Computed values

| Formula | Symmetry | expt. | Theory | Result |
|---|---|---|---|---|
| LaTaON2 | Imma | LaTaON2 (perovskite): optical gap 2.0 eV (powder, 298 K, diffuse reflectance onset) | HSE | computed energy gap 1.36 eV |
| Bi2 O3 | #146 | Bi2 O3 (P21/c): cohesive energy 1735.6 kJ/mol (298 K, standard enthalpy of atomisation); Bi2 O3 (α (bismite), P21/c): density 9.371 g/cm³ (298 K, X-ray density) | r²SCAN | density 6.85 g cm⁻³; E_hull (compound itself excluded from the hull) 186 meV per atom; E_coh per atom 3.69 eV atom⁻¹ |
| Co13 Cu5 O24 | #8 | - | r2SCAN+U | magnetic moment 0.00 μB/atom |
| Al1 O5 Ru1 V1 | #14 | - | r2SCAN+U | average volume per atom 9.5 Å3/atom |
| Cr1 Hf1 N1 Se2 | #150 | - | r2SCAN+rVV10 | E_f -1.34 eV atom⁻¹ |
| Cu3 O4(110) surface | #14 | - | r²SCAN | surface energy 1.04 J m-2 |
| As2 Ga1 Mn1 | #122 | - | r²SCAN | G 9 GPa; Young's modulus E 27 GPa |
| C3 Ta2 W1 | #164 | - | r²SCAN | E_f -0.36 eV atom⁻¹ |
| Ba1 In1 Ni1 O4 | #14 | - | r2SCAN+U | computed energy gap 0.00 eV |
| Cu2ZrRuO6 | C2/m | - | r²SCAN | maximum local magnetic moment 0.95 μ_B; volume magnetization μ0M 0.09 T; magnitude of the spin polarization at the Fermi level 15 %; energetic preference for ferromagnetism over the lowest-lying alternative ordering -11 meV per magnetic atom |
| C1 K3 Na1 O3 S1 Se1 | #156 | - | r²SCAN | magnetic moment 0.00 μB/atom |
| Al1 Bi1 Mn1 Sc2 | #63 | - | r2SCAN+rVV10 | maximum local magnetic moment 3.35 μ_B; volume magnetization μ0M 0.00 T; magnitude of the spin polarization at the Fermi level 0.00 %; energetic preference for ferromagnetism over the lowest-lying alternative ordering -80 meV per magnetic atom |
| As1 O5 V1 | #9 | - | r²SCAN | E_f -1.52 eV atom⁻¹ |
| Na1 Pd1 Zn1 | #129 | - | r²SCAN | magnetic moment 0.00 μB/atom |
| O6 Ru1 Y2 Zn1 | #19 | - | r²SCAN | E_f -2.60 eV atom⁻¹ |
| Cd1 Se2 Te1 Zn2 | #36 | - | r2SCAN+rVV10 | G 22 GPa; Young's modulus E 58 GPa |